Computed values

| formula | symmetry | system | theory | remark | result |
|---|---|---|---|---|---|
| argutite (GeO2) | - | complex formed by Si replacing Ge and an O vacancy, in its lowest form at each charge | DD-r²SCAN | not checked against measurements | relaxation volume (charge +2, Fermi level at the valence band top) -0.6 Å³; relaxation volume (charge +2, Fermi level at the conduction band bottom) 16.1 Å³; slope of the formation energy with tensile biaxial strain in the (001) plane (charge +2, Fermi level at the valence band top) -2 meV/%; slope of the formation energy with tensile strain under uniaxial stress along [100] (charge +2, Fermi level at the valence band top) 0 meV/% |
| monoclinic ZrO2 | - | complex formed by Ga replacing Zr and N replacing O, in its lowest form at each charge | HSE06 | not checked against measurements | relaxation volume (charge +4, Fermi level at the valence band top) 8.8 Å³; relaxation volume (charge +4, Fermi level at the conduction band bottom) 6.5 Å³; slope of the formation energy with tensile biaxial strain in the (001) plane (charge +4, Fermi level at the valence band top) -47 meV/%; slope of the formation energy with tensile strain under uniaxial stress along [100] (charge +4, Fermi level at the valence band top) 49 meV/% |
| quartz (SiO2) | P3221, #154 | complex formed by Mg replacing Si and S replacing O, in its lowest form at each charge | DD-r²SCAN | not checked against measurements | relaxation volume (charge 0) 11.1 Å³; slope of the formation energy with tensile biaxial strain in the (001) plane (charge 0) -6 meV/%; slope of the formation energy with tensile strain under uniaxial stress along [100] (charge 0, minimum over orientations) -75 meV/%; slope of the formation energy with tensile strain under uniaxial stress along [100] (charge 0, maximum over orientations) 47 meV/% |
| wurtzite GaN | P63mc | Be on Ga's site next to interstitial Li, in its lowest form at each charge | HSE06 | not checked against measurements | relaxation volume (charge 0) -3.2 Å³; slope of the formation energy with tensile biaxial strain in the (001) plane (charge 0) 63 meV/%; slope of the formation energy with tensile strain under uniaxial stress along [100] (charge 0, minimum over orientations) 20 meV/%; slope of the formation energy with tensile strain under uniaxial stress along [100] (charge 0, maximum over orientations) 22 meV/% |
| ZnO | - | complex formed by Ga replacing Zn and N replacing O, in its lowest form at each charge | r2SCAN | not checked against measurements | relaxation volume (charge 0) -0.3 Å³; slope of the formation energy with tensile biaxial strain in the (001) plane (charge 0) 5 meV/%; slope of the formation energy with tensile strain under uniaxial stress along [100] (charge 0, minimum over orientations) 1 meV/%; slope of the formation energy with tensile strain under uniaxial stress along [100] (charge 0, maximum over orientations) 2 meV/% |
| Si | - | complex formed by Pt on a lattice site and an interstitial Li atom, in its lowest form at each charge | r2SCAN | the spin is unsure | relaxation volume (charge +1, Fermi level at the valence band top) 4.2 Å³; relaxation volume (charge +1, Fermi level at the conduction band bottom) 1.4 Å³; slope of the formation energy with tensile biaxial strain in the (001) plane (charge +1, Fermi level at the valence band top, minimum over orientations) -109 meV/%; slope of the formation energy with tensile biaxial strain in the (001) plane (charge +1, Fermi level at the valence band top, maximum over orientations) 6 meV/%; slope of the formation energy with tensile strain under uniaxial stress along [110] (charge +1, Fermi level at the valence band top, minimum over orientations) -131 meV/%; slope of the formation energy with tensile strain under uniaxial stress along [110] (charge +1, Fermi level at the valence band top, maximum over orientations) 30 meV/% |
| wurtzite BeO | - | complex formed by a Be vacancy and a Be vacancy, in its lowest form at each charge | DD-r²SCAN | not checked against measurements | relaxation volume (charge -2, Fermi level at the valence band top) 7.0 Å³; relaxation volume (charge -2, Fermi level at the conduction band bottom) -9.3 Å³; slope of the formation energy with tensile biaxial strain in the (001) plane (charge -2, Fermi level at the valence band top) -249 meV/%; slope of the formation energy with tensile strain under uniaxial stress along [100] (charge -2, Fermi level at the valence band top, minimum over orientations) -104 meV/%; slope of the formation energy with tensile strain under uniaxial stress along [100] (charge -2, Fermi level at the valence band top, maximum over orientations) -86 meV/% |
| monoclinic Ga2O3 | - | complex formed by Be replacing Ga and S replacing O, in its lowest form at each charge | r2SCAN | not checked against measurements | relaxation volume (charge -1, Fermi level at the valence band top) 3.2 Å³; relaxation volume (charge -1, Fermi level at the conduction band bottom) -4.0 Å³; slope of the formation energy with tensile biaxial strain in the (001) plane (charge -1, Fermi level at the valence band top) 48 meV/%; slope of the formation energy with tensile strain under uniaxial stress along [100] (charge -1, Fermi level at the valence band top) 30 meV/% |
| 4H-SiC | - | complex formed by a C-on-Si antisite and vanadium replacing Si, in its lowest form at each charge | DD-r²SCAN | not checked against measurements | relaxation volume (charge +1, Fermi level at the valence band top) -7.9 Å³; relaxation volume (charge +1, Fermi level at the conduction band bottom) -7.4 Å³; slope of the formation energy with tensile biaxial strain in the (001) plane (charge +1, Fermi level at the valence band top) 189 meV/%; slope of the formation energy with tensile strain under uniaxial stress along [100] (charge +1, Fermi level at the valence band top) 75 meV/% |
| m-HfO2 | - | complex formed by N replacing O and Sc replacing Hf, in its lowest form at each charge | DD-r²SCAN | the pair may not be bound; not checked against measurements | relaxation volume (charge -2, Fermi level at the valence band top) 6.0 Å³; relaxation volume (charge -2, Fermi level at the conduction band bottom) 3.5 Å³; slope of the formation energy with tensile biaxial strain in the (001) plane (charge -2, Fermi level at the valence band top) -98 meV/%; slope of the formation energy with tensile strain under uniaxial stress along [100] (charge -2, Fermi level at the valence band top) -119 meV/% |
| InP | - | interstitial Au atom, in the lowest form on its migration path | PBEsol | a rival form or path lies close; the same calculation in r2SCAN missed its lab check | relaxation volume (charge +1, Fermi level at the valence band top) 18.8 Å³; relaxation volume (charge +1, Fermi level at the conduction band bottom) 31.7 Å³ |
| ordered Hf0.5Zr0.5O2 | Pc, #7 | complex formed by W replacing Hf and Y replacing Zr, an ordered alloy, in its lowest form at each charge | r2SCAN | not checked against measurements | relaxation volume (charge 0) 2.6 Å³ |